Simulation summary

| compound | case | method | remark | molecular adsorption energy (negative if bound) [eV] |
|---|---|---|---|---|
| methylated amorphous SiO2 (a model of SiOCH), with 2.8 Si-CH3 and 1.4 OH per nm² | Si3H8 adsorbed, 1.45 nm² cell | ωB97M-V//r²SCAN+rVV10 | not checked against measurements; one patch of a glass that a learned potential made; the slab may have a lower form | -0.57 |